- LiNO3 [P6322]: r2SCAN crystallographic density Dx 2.26 g/cc, E_hull (compound itself excluded from the hull) 55 meV per atom, cohesive energy per atom 3.95 eV/atom; vs experiment: LiNO3 (R-3c): density 2.38 g/cm³ (given as specific gravity)
- Mn₂CuBe₇Al₂ [R3̄m]: PBEsol crystallographic density Dx 4.25 g/cc, E_hull (compound itself excluded from the hull) -3 meV per atom, N(EF) 0.33 per eV per atom
- CsNdHgPo₃ [Cmcm]: r²SCAN+rVV10 (remark: 4f moments left out) magnetic moment 0.00 μB per atom
- TaBeB [P6₃/mmc]: r2SCAN atomic volume 9.9 Å3/atom